First-principles data

[HSE06 at r²SCAN's lattice] elemental silicon, complex formed by N on a lattice site and Sb on a lattice site (N_Si–Sb_Si), charge 0, C3v symmetry: mean N–Si distance over 3 neighbors of the defect N atom in a 64-site cell with one k-point = 1.835 Å